DFT results

Ag2InGaTe4 (I-42m) by r²SCAN+rVV10 → ⟨ω_ph⟩ 109 cm⁻¹, Debye temp. (from avg. phonon frequency) 209 K, maximum phonon gap 16 cm⁻¹, phonon zero-point energy E_ZP 20.3 meV per atom, gravimetric heat capacity at constant volume (298 K) 0.213 J g⁻¹ K⁻¹
Ho2CoIn8 (P4/mmm) by r2SCAN meta-GGA → Ho phonon band center 98 cm⁻¹, Co phonon band center 167 cm⁻¹, In phonon band center 104 cm⁻¹